{"compound": "Mo3W2S2Se8", "system": "vanadium replacing Mo (site 3 of 3) in a sheet, 1 in every 6 substituted", "method": "SCAN+rVV10", "largest spin moment on one atom [μB]": 0.463}